First-principles data

* clean monoclinic HfO₂(1̄11) slab, surface Hf atom (bonded to 7 O, and to F of the adsorbate; 1.5 Å below the adsorbate-free surface's top heavy atom) beside reacted F2 (split into 2 × F (on Hf)), surface concentration Γ = 0.76 nm⁻²: r2SCAN ΔSCF on r2SCAN+rVV10 geometries (remark: its lab check passed, but had no case like this; other products may be lower; less sure for a transition metal in a compound) Hf 4f7/2 BE shift from the substrate signal -0.36 eV, initial-state part of BE(Hf 4f7/2) − BE(substrate Hf 4f7/2) -0.50 eV, final-state contribution to the Hf 4f7/2 core-level shift relative to the substrate peak 0.14 eV